Computed values

Calculations on ordered CoPTe₀.₇₅Se₀.₂₅ [Pc, No. 7] with WC (remark: doubtful: it includes the strain energy of another functional's geometry) yield an energy of mixing from CoPSe and CoPTe in the Pbca structure of 16.78 meV/atom.